Simulation summary

amorphous InGaZnO4 of low density (5.53 g/cm³), O atom (neighbours Ga at 1.89 Å (which has 5 O), Zn at 2.02 Å (4 O), In at 2.04 Å (5 O)), defect-free, quenched sample 7, 1 eV broadening, energy scale calibrated to ZnO's measured peak | r2SCAN with half a core hole (remark: such values missed their lab check; a learned potential made the glass) | onset of the O K-edge absorption (where the cross-section reaches 0.25 Mb): 531.64 eV | centroid of the O K-edge absorption (over 528 to 548 eV): 538.76 eV | peak energy of the O K-edge absorption (1st of 3 peaks): 533.9 eV | peak energy of the O K-edge absorption (2nd of 3 peaks): 536.8 eV | peak energy of the O K-edge absorption (3rd of 3 peaks): 540.8 eV